DFT results

trigonal SnTe2 (tin ditelluride) (P-3m1), (01-12)-oriented surface by r²SCAN+rVV10 => surface energy 0.31 J/m²
(110)-oriented orthorhombic BaNi3P7 surface (Imm2), nonmagnetic calculation by r²SCAN (remark: perhaps lowered by a distortion) => surface energy 0.26 J/m²
LiGe2Br5 (Imm2), (071) surface by r²SCAN+rVV10 => surface energy 0.15 J/m²
(21-34)-oriented rhombohedral In3AlO6 surface (R-3) by r²SCAN => surface energy 1.37 J/m²
(310)-oriented orthorhombic Bi4GeO7Te surface (Pmc2_1) by r²SCAN => surface energy 0.56 J/m²
(001)-oriented tetragonal Ca2CoMnN2 surface (P4_2/mnm) by r²SCAN => surface energy 1.28 J/m²
(10-11)-oriented rhombohedral Au3TiTa3O11 surface (R-3c) by r²SCAN => surface energy 0.99 J/m²
hexagonal SiC (silicon carbide) (P6_3/mmc), (10-12)-oriented surface by r²SCAN (remark: may be polar) => surface energy 2.61 J/m²; vs experimental value: SiC (hexagonal, P63mc): mean surface energy = 3 J/m²
(01-15)-oriented rhombohedral Ti4C2ON surface (R-3m) by r²SCAN => surface energy 1.80 J/m²
(001)-oriented orthorhombic ScCo2In surface (Pmma) by r²SCAN => surface energy 1.09 J/m²
(210)-oriented orthorhombic Cd4OS3 surface (Pmn2_1) by r²SCAN => surface energy 0.48 J/m²
Ta3Nb (Pm-3n), (110) surface by r²SCAN => surface energy 2.47 J/m²
(100)-oriented cubic Cs2RbBiTe3 surface (P2_13) by r²SCAN+rVV10 => surface energy 0.23 J/m²
(310)-oriented orthorhombic Ti4Ta5O surface (Immm) by r²SCAN => surface energy 2.14 J/m²
CdBe5Se6 (R3), (11-20) surface by r²SCAN => surface energy 0.42 J/m²
(110)-oriented tetragonal LaHoTi2O5S2 surface (I4mm) by r²SCAN => surface energy 0.95 J/m²
(12-30)-oriented hexagonal Hf3Te4 surface (P6_3/m) by r²SCAN+rVV10 (remark: perhaps lowered by a distortion) => surface energy 0.87 J/m²
(10-2)-oriented monoclinic BaMnFeF7 surface (P2_1/c) by r²SCAN+U => surface energy 0.38 J/m²
(101)-oriented tetragonal SrZnBiH surface (P4/nmm) by r²SCAN => surface energy 0.47 J/m²
(122)-oriented orthorhombic K2NaTeSe2Cl surface (Amm2) by r²SCAN+rVV10 => surface energy 0.32 J/m²
(100)-oriented triclinic Cu2Hg3Ga2S2Cl6 surface (P-1) by r²SCAN (remark: perhaps lowered by a distortion) => surface energy 0.10 J/m²
rhombohedral ZnSiAs2 (zinc silicon arsenide) (R3m), (01-18)-oriented surface by r²SCAN+rVV10 => surface energy 0.70 J/m²
orthorhombic RuS2 (ruthenium disulphide) (Pnnm), (010)-oriented surface by r²SCAN => surface energy 1.33 J/m²
(110)-oriented orthorhombic Cd2InAsS2 surface (Cmc2_1) by r²SCAN+rVV10 => surface energy 0.56 J/m²